Computed values

Q: What does r2SCAN give for SrZnSb2 (space group Imm2, #44)?
A: The density ρ is 5.84 g cm⁻³, the E_hull (compound itself excluded from the hull) is -2 meV atom⁻¹, the energy of cohesion is 2.77 eV per atom and the D(EF) is 0.051 per eV per atom.

Task: estimate the AFQMC on cohesion (against r²SCAN) result for Si2(CN2)N2 (space group Aea2).
Answer: cohesive energy correction ΔE_coh from AFQMC 0.00 eV per atom

Q: What does r²SCAN+rVV10 give for Rb6O(O2)2 (space group R-3, #148)?
A: The calculated direct gap Eg^dir is 1.79 eV.

Task: estimate the r²SCAN+rVV10 result for K2Hg2NiSe4 (space group C2/m, #12).
Answer: density ρ 5.31 g cm⁻³, E_hull (compound itself excluded from the hull) 149 meV atom⁻¹ and energy of cohesion 2.68 eV per atom

Q: What does r²SCAN+rVV10 give for TlCu2NbS4 (space group P2, #3)?
A: The density ρ is 4.72 g cm⁻³, the E_hull (compound itself excluded from the hull) is 19 meV atom⁻¹ and the energy of cohesion is 4.42 eV per atom.

Task: estimate the r2SCAN result for La2Au2ZnAl (space group Pmc21) (no spin).
Answer: bulk modulus B 73 GPa

Task: estimate the the RPA on formation and cohesion (on PBEsol's orbitals) result for KLiGeF6 (space group P312, #149).
Answer: E_coh (RPA) 3.93 eV per atom and energy of formation from the elements within the RPA -2.87 eV per atom

Q: What does PBEsol+DMFT at 600 K, paramagnetic give for CrB2O4 (space group I-4, #82) (double counting: following, kelvin: 600)?
A: The paramagnetic DFT+DMFT gap is 3.1 eV, the largest screened local moment along one axis from paramagnetic DMFT is 3.9 Bohr magnetons and the highest DMFT-calculated instantaneous local moment along the quantization axis is 3.96 Bohr magnetons.

Q: What does PBEsol give for NaTcO3 (space group Pnma)?
A: The density ρ is 5.10 g cm⁻³ and the D(EF) is 0.33 per eV per atom.

Task: estimate the r2SCAN result for AgZnF5 (space group P-1).
Answer: density ρ 4.65 g cm⁻³, E_hull (compound itself excluded from the hull) 9 meV atom⁻¹ and energy of cohesion 3.02 eV per atom

Q: What does r2SCAN give for NbMo6S8 (space group R-3)?
A: The max. atomic moment is 1.20 Bohr magnetons, the Js is 0.05 T, the unsigned degree of spin polarisation at EF is 32 % and the energy gain of the FM state over the most stable alternative spin configuration is 24.3 meV per magnetic atom.

Q: What does r2SCAN give for Rb2Nb3Tc3Te6 (space group P-6)?
A: The ΔHf is -0.70 eV per atom.